With r2SCAN+rVV10, we obtain for Nb2Ba4O9 [No. 176] an E_f of -3.20 eV per atom.
With LDA, we obtain for AuCsO [No. 139] (remark: doubtful: it includes the strain energy of another functional's geometry) an E_f of -0.97 eV per atom.